clean Co(0001), surface Co atom (bonded to 9 Co, and to O of the adsorbate; 0.1 Å above the adsorbate-free surface's top heavy atom; one of 3 alike) beside reacted MoO2Cl2 (split into ClMoO2 (on Co) and Cl (on Co)), coverage 1.19 per nm² | RPBE ΔSCF on r²SCAN+rVV10 geometries (remark: its lab check passed, but had no case like this; its calibration, in a metal, may not carry over; other products may be lower; about the mean of a spin-split line) | EB(Co 2p3/2) (EF = 0, calibrated to one experimental line): 778.06 eV
adsorbate-free (111) surface of CoSi2 with Si/Co/Si as its top three atomic layers, surface Co atom (bonded to 7 Si, and to Si of the adsorbate; 0.4 Å below the adsorbate-free surface's top heavy atom) beside reacted SiH(NMe2)3 (split into C6H18N3Si (on Co and Si) and H (on Co)), coverage 0.91 per nm² | RPBE ΔSCF on r²SCAN+rVV10 geometries (remark: its lab check passed, but had no case like this; its calibration, in a metal, may not carry over; other products may be lower) | EB(Co 2p3/2) (EF = 0, calibrated to one experimental line): 778.91 eV